Computed values

When the reaction IiPr → C9H15N2* + H* (by C-H scission; IiPr = 1,3-diisopropylimidazol-2-ylidene) on clean W(110) surface (A = 1.13 nm², P = 10 Pa) is calculated with transition-state theory on r²SCAN+rVV10 (remark: this method missed its lab check on sticking probabilities), the Arrhenius activation energy of the reaction from the adsorbed state (250 °C) is 0.40 eV, the log10 of the prefactor of the reaction from the adsorbed state in s⁻¹ (250 °C) is 12.6, the log10 of the rate constant of the reaction from the adsorbed state in s⁻¹ (250 °C) is 8.8, the log10 of the reverse rate constant in s⁻¹ (250 °C) is 3.8 and the log10 of the reaction probability per collision (250 °C) is 0.0.
When the reaction O-H* + Ru(tmm)(CO)3 → O-Ru(CO)3(tmm·H)* (Ru(tmm)(CO)3 = tricarbonyl(trimethylenemethane)ruthenium) at a full inhibitor layer of acetylacetone (enol) (bound by Hacac + OH* → C5H7O2* + H2O; 3.3 per nm²) on amorphous HfO2 surface with an OH density of 6.7 nm⁻² (A = 1.19 nm², P = 10 Pa) is calculated with transition-state theory on HSE06-D3(BJ)//r²SCAN+rVV10 (remark: not checked against measurements; a higher saddle may lie on the way; a surface atom is drawn up, over an unknown barrier; an unconfirmed saddle; one patch of a glass that a learned potential made; the product can fall back, so it assumes a further step that takes 1 s; with estimated vibrations), the log10 of the net rate per site in s⁻¹, ignoring competing reactions (150 °C) is -39.6, the log10 of the net rate per site in s⁻¹, ignoring competing reactions (250 °C) is -34.8 and the log10 of the net rate per site in s⁻¹, ignoring competing reactions (350 °C) is -31.5.
When the gas-phase reaction Pt(CO)3(CNMe) → Pt(CO)3 + CNMe (CNMe: methyl isocyanide) is calculated with a collision-limit estimate on CCSD(T)//PBE0-D3(BJ) (remark: not checked against measurements), the log10 of an upper bound on the high-pressure rate constant in s⁻¹ (200 °C) is 10.0, the log10 of an upper bound on the high-pressure rate constant in s⁻¹ (300 °C) is 11.3 and the log10 of an upper bound on the high-pressure rate constant in s⁻¹ (400 °C) is 12.2.
We ran r²SCAN+rVV10 on the ligand transfer F* + HCl → Cl* + HF, which hands Cl to a top Zr atom (originally bonded to 6 F) on β-ZrF4(-111) (1.80 nm² cell) (remark: not checked against measurements) and found that its adsorption energy before reaction (negative if bound) is -0.41 eV, its reaction energy (from the separated reactants to the separated products) is 0.27 eV, its reaction energy (from the separated reactants to the adsorbed products, before desorption) is 0.02 eV and its desorption energy of the gaseous product is 0.26 eV.
When a stack of α-In2Se3-type Ga2Se3 (fourfold side down), α-In2Se3-type Ga2Se3 (fourfold side down) and α-In2Se3-type Ga2Se3 (fourfold side up) (bottom to top) in AbBcA BcCaB CbAaC stacking (site order: bottom to top, uppercase = anion) is calculated with rev-vdW-DF2 with spin-orbit coupling (remark: not checked against measurements; rough, as the gap is nearly or fully closed), the valence band maximum relative to the vacuum above (at 0.29 of the way from Γ to M) is -4.981 eV, the share of the valence band maximum on layer 1 from the bottom is 0.00 %, the share of the valence band maximum on layer 2 from the bottom is 80 %, the share of the valence band maximum on layer 3 from the bottom is 20 %, the conduction band minimum relative to the vacuum above (at Γ) is -4.937 eV and the share of the conduction band minimum on layer 1 from the bottom is 85 %.
When Ga_Si in WSi2(112) (tetragonal phase, Si termination, depth 2.5 Å) is calculated with BEEF-vdW on rescaled rev-vdW-DF2 geometries (remark: the same calculation in rev-vdW-DF2 missed its lab check on pure metals), the substitution energy (Ga taken from gaseous GaH3 minus 3/2 H2, Si returned to solid Si) is -0.54 eV and the segregation energy (from the like site 4.4 Å deep, negative if this site is favored) is 0.08 eV.
When the second intermediate in the aqueous cleavage of the Hf-O bond of Hf(OH)3-OHf(OH)3 (a cluster model of HfO2) by F⁻ (no further explicit waters, etchant at 1 mol/L, a path on which the metal first binds the new group; at this point: with the bond whole and a new group other than water on the metal) is calculated with B3LYP-D4/C-PCM, the Hf-O distance (bond to the leaving group) is 2.209 Å, the Hf-F distance (new bond) is 2.005 Å and the angle between the new bond and the bond to the leaving group is 179 degrees.
When the reaction O-GaMe2* + H2O → O-GaMe(OH)* + CH4 (co-reactant's ligand exchange; following O-H* + GaMe3 → O-GaMe2* + CH4; the grafted Ga is bonded to one O and one OH of the surface) on bixbyite In2O3(111) with a bridging hydroxyl coverage of 3.4 OH/nm² (1.78 nm² surface cell) is calculated with transition-state theory on RPBE//r²SCAN+rVV10 (remark: r2SCAN+rVV10 missed its lab check on barriers; the barrier may be largely the molecule's release from another site), the log10 of the rate constant of crossing the barrier in s⁻¹ (from the adsorbed state, 400 °C) is 6.6.